Computed values

CuAl2-type Ta2Ni (space group I4/mcm), Au substituting for Ni, 1 in 8 / HSE06 / substitution energy 0.85 eV
B20 cobalt monosilicide (space group #198), point defect Nb_Co, 1-in-16 replacement / SevenNet-l3i5 (machine-learned potential) / substitution energy 1.53 eV
Ti2Ni-type Hf2Pt, point defect Zr_Hf (14-fold site), 1-in-16 replacement / MACE-MPA-0 (machine-learned potential) / substitution energy 0.05 eV
GeP (germanium monophosphide), point defect Si_P in a sheet, 1-in-18 replacement / r2SCAN / substitution energy 1.42 eV
Ni3Zn3Ga (space group R-3m), Hg substituting for Ga, 1 in 4 / PBEsol / substitution energy 0.97 eV
Nb3AuN (space group #166), point defect Al_Au, 1-in-7 replacement / PET-MAD-S 1.6 (machine-learned potential) / substitution energy -0.88 eV
Nb3B2 (space group #127), point defect Se_B, 1-in-12 replacement / PET-OMat-S (machine-learned potential) / substitution energy 1.83 eV
Hf2SnGeO8 (space group #35), point defect Pb_Sn, 1-in-4 replacement / GAM / substitution energy 2.75 eV
L12 TiRh3, point defect Re_Ti, 1-in-8 replacement / r2SCAN / substitution energy 1.70 eV
WP2 (space group C2/m), Bi substituting for P (6-fold site), 1 in 24 / optPBE-vdW (remark: doubtful: it includes the strain energy of another functional's geometry) / substitution energy 3.07 eV
RbBr4 (space group #1), point defect I_Br (site 1 of 8), 1-in-24 replacement / r2SCAN / substitution energy 0.21 eV
Ti4C2SbP (space group #187), point defect Ge_Sb, 1-in-4 replacement / r2SCAN / substitution energy -0.56 eV
CaYPt2 (space group #225), point defect Al_Pt, 1-in-16 replacement / r2SCAN+SOC (remark: doubtful) / substitution energy 1.89 eV
B2NP (space group #26), point defect Te_P, 1-in-16 replacement / r2SCAN / substitution energy 5.95 eV
TiSi2-type RuAl2, point defect Tc_Ru, 1-in-8 replacement / r2SCAN+SOC / substitution energy 0.98 eV
In4Al3As2Sb5 (space group #8), point defect Mg_In (site 3 of 4), 1-in-12 replacement / PET-OMat-S+D3(BJ) (machine-learned potential) / substitution energy 0.04 eV
stannite Cu2ZnSiTe4 (space group #121), point defect Hg_Zn, 1-in-4 replacement / N12 (remark: doubtful: it includes the strain energy of another functional's geometry) / substitution energy 0.48 eV
4H-zinc monosulfide (space group #186), point defect As_Zn (site 2 of 2), 1-in-16 replacement / r2SCAN+rVV10 / substitution energy 4.29 eV
WFePd6 (space group #123), point defect Mn_Fe, 1-in-4 replacement / PBEsol / substitution energy -0.74 eV
AuAgF6 (space group #149), point defect Cd_Ag, 1-in-6 replacement / vdW-DF2 (remark: doubtful: it includes the strain energy of another functional's geometry) / substitution energy -2.47 eV
fergusonite YNbO4 (space group C2/c), Cu substituting for Nb, 1 in 4 / PET-OMat-S (machine-learned potential) / substitution energy 11.19 eV
PtIn6 (space group #123), point defect Pd_Pt, 1-in-4 replacement / MACE-MPA-0 (machine-learned potential) / substitution energy 0.14 eV
MgZr3N (space group #47), point defect O_N, 1-in-6 replacement / HSE06 / substitution energy -1.40 eV
SrPt4P6 (space group #15), point defect As_P (site 3 of 3), 1-in-24 replacement / PET-MAD-S 1.6 (machine-learned potential) / substitution energy 0.39 eV
MgPb2Sn2S5 (space group #160), point defect Se_S (site 3 of 5), 1-in-15 replacement / r2SCAN / substitution energy 0.14 eV
stibnite diantimony trisulfide (space group #62), point defect Be_Sb (5-fold site), 1-in-16 replacement / HSE06 (remark: doubtful: it includes the strain energy of another functional's geometry) / substitution energy 0.20 eV
Al2SiO5 (space group Pnnm), Pb substituting for Al (5-fold site), 1 in 8 / r2SCAN+rVV10 / substitution energy 8.63 eV
Zr3AlCN (space group #164), point defect Hf_Zr (next to 3 C), 1-in-18 replacement / r2SCAN / substitution energy -0.08 eV
ZnV2O4 (space group #141), point defect Sn_V, 1-in-8 replacement / optB86b-vdW (remark: doubtful: it includes the strain energy of another functional's geometry) / substitution energy 3.09 eV
chalcopyrite silver indium ditelluride, point defect Pb_In, 1-in-8 replacement / PBEsol / substitution energy 0.81 eV
Mo5Ge3C (space group #193), point defect Pb_Mo (8-fold site), 1-in-20 replacement / r2SCAN / substitution energy 3.95 eV
Y4RhAl (space group #216), point defect Au_Rh, 1-in-4 replacement / r2SCAN+SOC / substitution energy 0.09 eV